- B3 AlP, chromium on the aluminum site (Cr_Al), charge state +1, 2 unpaired electrons, free-carrier scattering neglected: r2SCAN + T-matrix and Boltzmann transport (remark: this method missed its lab check on dopants that give free carriers; the defect's scattering is probably a little low; leaves out scattering by the defect's spin or reorientation) threshold defect concentration (10% decrease in lattice thermal conductivity κ_lat, 300 K) 1.5e+19 cm⁻³, threshold defect concentration (50% decrease in lattice thermal conductivity κ_lat, 300 K) 2.1e+20 cm⁻³
- zircon-type HfSiO4, hydrogen–yttrium complex (H_i–Y_Hf), global-minimum configuration found for each charge state: HSE06 (remark: the supercell may bias an open shell's anisotropy; not checked against measurements) change in formation energy per unit tensile biaxial strain in the (001) plane for charge state +1 with the Fermi level at the valence band maximum -194 meV/%, rate of change of the formation energy with uniaxial-stress tensile strain along [100], q = +1, Fermi energy at the valence band edge, lowest value over orientations -112 meV/%, formation energy change per unit tensile strain under [100] uniaxial stress, highest value over orientations, q = +1, EF at the valence band maximum -73 meV/%
- B4C (Cm), palladium interstitial (Pd_i), μi = μi(pure element) for every species: r2SCAN with HSE06 band edges (remark: a lower state may be missing; not checked against measurements) midgap formation energy 5.72 eV, energetically most favorable charge state, Fermi level halfway between VBM and CBM 0.00 e
- hydroxylated m-HfO2(-111) surface (OH coverage: 2.3 nm⁻² terminal, 2.3 nm⁻² bridging), band of the antisymmetric C-H stretch of CH3 bonded to C (3 modes per cell) at the reacting site after the step O-H* + AlEt3 → O-AlEt2* + C2H6, supercell cross-section 1.3 nm²: rev-vdW-DF2 (remark: not checked against measurements; the product may have lower forms) surface-normal component of the infrared intensity per cell 61 km/mol
- TaCl5/AlN(10-10), clean surface, coverage 1.08 per nm², reacted: split into TaCl4 (on Al and N) and Cl (on Al), 1 Ta-Cl bond opened: rev-vdW-DF2//r2SCAN+rVV10 (remark: not checked against measurements; other products may be lower) reactive adsorption energy from the gas (negative if exothermic) -5.42 eV
- OH* on CH2CHCH2-precovered Ir(211), 1.8 CH2CHCH2 nm⁻², cell cross-section 1.09 nm^2: rev-vdW-DF2 (remark: this method missed its lab check on clean surfaces) formation energy relative to H2O(g) and H2(g) -0.56 eV, ΔΔE_ads vs. clean surface (positive = weaker binding) 0.12 eV
- transition state of the gas-phase protolysis SiCl2(CH3)(N(CH3)2) + HCl → SiCl3N(CH3)2 + CH4, singlet-state reaction: ωB97X-D3(BJ) breaking Si–C bond length 2.17 Å, Mayer bond order of the breaking Si–C bond 0.61, breaking H–Cl bond length 1.74 Å, Mayer bond order of the breaking H–Cl bond 0.31, r_Si–Cl (forming bond) 2.60 Å, Mayer bond order of the developing silicon–chlorine bond 0.52
- aluminum- and chlorine-doped tetragonal Hf0.5Zr0.5O2 (space group P42/nmc) with Al on 6.25% of the cation sites and Cl on 3.12% of the anion sites, zero pressure, one Hf15Zr15Al2O62Cl2 SQS: r2SCAN+rVV10 effective coordination number around Al 4.0, average bond distance of Al to its bonded neighbors 1.803 Å, effective coordination number around Hf 6.2, average bond distance of Hf to its bonded neighbors 2.126 Å, effective coordination number around Zr 6.4, average bond distance of Zr to its bonded neighbors 2.142 Å
- the reaction SiFI2* → SiI2* + F* on Si-terminated Mo5Si3(110): rev-vdW-DF2 (remark: this method missed its lab check) barrier height from the adsorbed reactant to the transition state 0.78 eV
- an As dangling bond (backed by one Al, one Ga and one In) with added S near the interface of Al2O3 on As-terminated In0.5Ga0.5As(001), 0.8 Å into the In0.5Ga0.5As from interface 2, the lower As-terminated (001) face of In0.5Ga0.5As against Al2O3: r²SCAN (remark: one site in one model; shallow levels aren't counted; a lower structure may be missing; the passivant also bonds to other atoms; a nearby site is lower; a lower state of another sort isn't counted) lowest-energy charge state with the Fermi level at the In0.5Ga0.5As valence band edge 0.00 e, lowest-energy charge state with the Fermi level at the In0.5Ga0.5As CBM -1 e
- melt-quenched amorphous InGaZnO4 (quench rate 3 K/ps), In atom (with a share of the trapped electrons; neighbours O at 2.19, 2.19, 2.37 and 2.38 Å; nearest metal Ga at 2.64 Å; 4.89 Å from the defect) at an O vacancy holding one H (charge -1; as H on metal; the missing O was bonded to 1 In, 1 Ga and 1 Zn; nearest metals Zn at 1.7 Å, In at 2.0 Å, Ga at 2.6 Å, Ga at 3.4 Å and Ga at 3.6 Å): HSE06 on r2SCAN geometries (remark: such values missed their lab check, which had only other elements; a learned potential made the glass; metals trap two of the electrons, and in HSE06 such forms are almost never as stable as charge +1; the sign means little, as η is near 1) indium-115 quadrupolar coupling C_Q -440 MHz, electric-field-gradient (EFG) asymmetry η 0.95
- H-terminated Si0.5Ge0.5(100)-(2×1) with one H per dimer atom, etch step H2O2(g) → H2O (near the surface, with no covalent bond to it) + O (on the site's neighbour Si and a further Si), with the surface's Si-Si parted (the first reaction of H2O2 near the Ge-Si back bond of (*Ge)(*Si)(*SiH)GeH), near the site: one Si that starts bonded to Si at 2.34, Si at 2.36, Si at 2.39 and Ge at 2.40 Å, 1.22 nm² cell: transition-state theory on rev-vdW-DF2//r2SCAN+rVV10 (remark: r2SCAN+rVV10 missed its lab check on barriers; another bond may react more easily; one random arrangement of the alloy) log10 reaction rate (s⁻¹ per free site, from gas, 1 Torr, 25 °C) -2.9, log10 reaction rate (s⁻¹ per free site, from gas, 1 Torr, 250 °C) -0.7, log10 reaction rate (s⁻¹ per free site, from gas, 1 Torr, 600 °C) 0.6, log10 of the rate constant in s⁻¹ for passage from the adsorbed state through the TS at 25 °C 3.0, log10 of the rate constant in s⁻¹ for passage from the adsorbed state through the TS at 250 °C 6.7, log10 of the rate constant in s⁻¹ for passage from the adsorbed state through the TS at 600 °C 8.8